{"formula": "Pd3Pb2Te2", "sg": "Pmmn", "case": "r2SCAN structure, axes a < c < b", "xc": "r2SCAN + SOC + Boltzmann transport with a constant mean free path", "remark": "the same calculation in r2SCAN missed its lab check", "Hall carrier density at 295 K from the absolute value of the average Hall coefficient [×10²² cm⁻³]": 1.91, "μ_Hall/ℓ (T = 295 K, MFP ℓ in nm) [cm2/V·s]": 0.945}
{"formula": "Sc5Re2C7", "sg": "Cmmm", "case": "r2SCAN structure, axes c < a < b", "xc": "LAK + Boltzmann transport with a constant mean free path", "remark": "the same calculation in r2SCAN missed its lab check; so anisotropic that a polycrystal's value can lie far from the mean", "Hall carrier density at 295 K from the absolute value of the average Hall coefficient [×10²² cm⁻³]": 1.20, "μ_Hall/ℓ (T = 295 K, MFP ℓ in nm) [cm2/V·s]": 1.90}
{"formula": "zirconium ruthenium phosphide", "sg": "#62", "case": "r2SCAN structure, axes b < a < c", "xc": "HSE06 + Boltzmann transport with a constant mean free path", "remark": "the same calculation in r2SCAN missed its lab check", "Hall carrier density at 295 K from the absolute value of the average Hall coefficient [×10²² cm⁻³]": 22.7, "μ_Hall/ℓ (T = 295 K, MFP ℓ in nm) [cm2/V·s]": 0.153}
{"formula": "silver bismuthate", "sg": "#148", "case": "r2SCAN structure", "xc": "HSE06 + Boltzmann transport with a constant mean free path", "remark": "the same calculation in r2SCAN missed its lab check; its Fermi surface is small, so slight doping could change this greatly; this method found a gap on its coarse mesh, which may be false", "Hall carrier density at 295 K from the absolute value of the average Hall coefficient [×10²² cm⁻³]": 0.00262, "μ_Hall/ℓ (T = 295 K, MFP ℓ in nm) [cm2/V·s]": 13.7}
{"formula": "CsCl-type AgLa", "case": "r2SCAN structure", "xc": "r2SCAN + Boltzmann transport with a constant mean free path", "remark": "this method missed its lab check; the lattice has imaginary phonons at 295 K in one or more functionals", "Hall carrier density at 295 K from the absolute value of the average Hall coefficient [×10²² cm⁻³]": 4.44, "μ_Hall/ℓ (T = 295 K, MFP ℓ in nm) [cm2/V·s]": 1.16}
{"formula": "BePd3", "sg": "#63", "case": "r2SCAN structure, axes a < c < b", "xc": "r2SCAN + SOC + Boltzmann transport with a constant mean free path", "remark": "the same calculation in r2SCAN missed its lab check", "Hall carrier density at 295 K from the absolute value of the average Hall coefficient [×10²² cm⁻³]": 3.71, "μ_Hall/ℓ (T = 295 K, MFP ℓ in nm) [cm2/V·s]": 1.40}
{"formula": "Tl5Ca3", "sg": "#63", "case": "r2SCAN structure, axes b < a < c", "xc": "r2SCAN + SOC + Boltzmann transport with a constant mean free path", "remark": "the same calculation in r2SCAN missed its lab check", "Hall carrier density at 295 K from the absolute value of the average Hall coefficient [×10²² cm⁻³]": 1.75, "μ_Hall/ℓ (T = 295 K, MFP ℓ in nm) [cm2/V·s]": 1.04}
{"formula": "pyrite copper ditelluride", "case": "r2SCAN structure", "xc": "LAK + Boltzmann transport with a constant mean free path", "remark": "the same calculation in r2SCAN missed its lab check", "Hall carrier density at 295 K from the absolute value of the average Hall coefficient [×10²² cm⁻³]": 4.85, "μ_Hall/ℓ (T = 295 K, MFP ℓ in nm) [cm2/V·s]": 0.646}
{"formula": "GaYI", "sg": "#164", "case": "r2SCAN structure", "xc": "r2SCAN + SOC + Boltzmann transport with a constant mean free path", "remark": "the same calculation in r2SCAN missed its lab check; without dispersion, so weakly bound layers or chains may lie too far apart; so anisotropic that a polycrystal's value can lie far from the mean", "Hall carrier density at 295 K from the absolute value of the average Hall coefficient [×10²² cm⁻³]": 0.453, "μ_Hall/ℓ (T = 295 K, MFP ℓ in nm) [cm2/V·s]": 1.30}
{"formula": "Al7Ag2Ca3", "sg": "#166", "case": "r2SCAN structure", "xc": "LAK + Boltzmann transport with a constant mean free path", "remark": "the same calculation in r2SCAN missed its lab check; the mean Hall coefficient's sign depends on the scattering that is assumed", "Hall carrier density at 295 K from the absolute value of the average Hall coefficient [×10²² cm⁻³]": 9.71, "μ_Hall/ℓ (T = 295 K, MFP ℓ in nm) [cm2/V·s]": 0.398}
{"formula": "niobium digermanide", "sg": "#180", "case": "r2SCAN structure", "xc": "r2SCAN + SOC + Boltzmann transport with a constant mean free path", "remark": "the same calculation in r2SCAN missed its lab check", "Hall carrier density at 295 K from the absolute value of the average Hall coefficient [×10²² cm⁻³]": 2.41, "μ_Hall/ℓ (T = 295 K, MFP ℓ in nm) [cm2/V·s]": 1.45}
{"formula": "ditungsten boride", "sg": "#140", "case": "r2SCAN structure", "xc": "LAK + Boltzmann transport with a constant mean free path", "remark": "the same calculation in r2SCAN missed its lab check; the lattice has imaginary phonons at 295 K in one or more functionals", "Hall carrier density at 295 K from the absolute value of the average Hall coefficient [×10²² cm⁻³]": 3.14, "μ_Hall/ℓ (T = 295 K, MFP ℓ in nm) [cm2/V·s]": 2.28}
{"formula": "Ni12Lu2As7", "sg": "#174", "case": "r2SCAN structure", "xc": "LAK + Boltzmann transport with a constant mean free path", "remark": "the same calculation in r2SCAN missed its lab check; so anisotropic that a polycrystal's value can lie far from the mean", "Hall carrier density at 295 K from the absolute value of the average Hall coefficient [×10²² cm⁻³]": 0.668, "μ_Hall/ℓ (T = 295 K, MFP ℓ in nm) [cm2/V·s]": 3.42}
{"formula": "SnLi", "sg": "#10", "case": "r2SCAN structure, axes b < a < c", "xc": "PBEsol + Boltzmann transport with a constant mean free path", "remark": "the same calculation in r2SCAN missed its lab check; so anisotropic that a polycrystal's value can lie far from the mean", "Hall carrier density at 295 K from the absolute value of the average Hall coefficient [×10²² cm⁻³]": 7.22, "μ_Hall/ℓ (T = 295 K, MFP ℓ in nm) [cm2/V·s]": 0.675}
{"formula": "Ta5Ge3B", "sg": "#193", "case": "r2SCAN structure", "xc": "r2SCAN + SOC + Boltzmann transport with a constant mean free path", "remark": "the same calculation in r2SCAN missed its lab check", "Hall carrier density at 295 K from the absolute value of the average Hall coefficient [×10²² cm⁻³]": 3.51, "μ_Hall/ℓ (T = 295 K, MFP ℓ in nm) [cm2/V·s]": 0.961}
{"formula": "ZrCuSi2", "sg": "P4/nmm", "case": "r2SCAN structure", "xc": "LAK + Boltzmann transport with a constant mean free path", "remark": "the same calculation in r2SCAN missed its lab check", "Hall carrier density at 295 K from the absolute value of the average Hall coefficient [×10²² cm⁻³]": 1.25, "μ_Hall/ℓ (T = 295 K, MFP ℓ in nm) [cm2/V·s]": 3.25}
{"formula": "NiTaAs", "sg": "#62", "case": "r2SCAN structure, axes b < a < c", "xc": "HSE06 + Boltzmann transport with a constant mean free path", "remark": "the same calculation in r2SCAN missed its lab check", "Hall carrier density at 295 K from the absolute value of the average Hall coefficient [×10²² cm⁻³]": 0.192, "μ_Hall/ℓ (T = 295 K, MFP ℓ in nm) [cm2/V·s]": 6.03}
{"formula": "Al3NiY", "sg": "#62", "case": "r2SCAN structure, axes b < a < c", "xc": "HSE06 + Boltzmann transport with a constant mean free path", "remark": "the same calculation in r2SCAN missed its lab check; so anisotropic that a polycrystal's value can lie far from the mean", "Hall carrier density at 295 K from the absolute value of the average Hall coefficient [×10²² cm⁻³]": 2.15, "μ_Hall/ℓ (T = 295 K, MFP ℓ in nm) [cm2/V·s]": 1.51}
{"formula": "AlNi4Zr5", "sg": "#83", "case": "r2SCAN structure", "xc": "LAK + Boltzmann transport with a constant mean free path", "remark": "the same calculation in r2SCAN missed its lab check", "Hall carrier density at 295 K from the absolute value of the average Hall coefficient [×10²² cm⁻³]": 1.44, "μ_Hall/ℓ (T = 295 K, MFP ℓ in nm) [cm2/V·s]": 2.08}
{"formula": "Ti2InN", "sg": "P63/mmc", "case": "r2SCAN structure", "xc": "PBEsol + Boltzmann transport with a constant mean free path", "remark": "the same calculation in r2SCAN missed its lab check", "Hall carrier density at 295 K from the absolute value of the average Hall coefficient [×10²² cm⁻³]": 1.68, "μ_Hall/ℓ (T = 295 K, MFP ℓ in nm) [cm2/V·s]": 2.08}
{"formula": "Mg5Hg3", "sg": "P63/mcm", "case": "r2SCAN structure", "xc": "LAK + Boltzmann transport with a constant mean free path", "remark": "the same calculation in r2SCAN missed its lab check", "Hall carrier density at 295 K from the absolute value of the average Hall coefficient [×10²² cm⁻³]": 1.42, "μ_Hall/ℓ (T = 295 K, MFP ℓ in nm) [cm2/V·s]": 2.58}
{"formula": "Ru2SrGe2", "sg": "#139", "case": "r2SCAN structure", "xc": "HSE06 + Boltzmann transport with a constant mean free path", "remark": "the same calculation in r2SCAN missed its lab check; the mean Hall coefficient's sign depends on the scattering that is assumed", "Hall carrier density at 295 K from the absolute value of the average Hall coefficient [×10²² cm⁻³]": 2.70, "μ_Hall/ℓ (T = 295 K, MFP ℓ in nm) [cm2/V·s]": 0.700}
{"formula": "CdPd5As", "sg": "#123", "case": "r2SCAN structure", "xc": "LAK + Boltzmann transport with a constant mean free path", "remark": "the same calculation in r2SCAN missed its lab check", "Hall carrier density at 295 K from the absolute value of the average Hall coefficient [×10²² cm⁻³]": 2.54, "μ_Hall/ℓ (T = 295 K, MFP ℓ in nm) [cm2/V·s]": 1.60}
{"formula": "NiYGe", "sg": "#62", "case": "r2SCAN structure, axes b < a < c", "xc": "r2SCAN + SOC + Boltzmann transport with a constant mean free path", "remark": "the same calculation in r2SCAN missed its lab check", "Hall carrier density at 295 K from the absolute value of the average Hall coefficient [×10²² cm⁻³]": 2.53, "μ_Hall/ℓ (T = 295 K, MFP ℓ in nm) [cm2/V·s]": 1.52}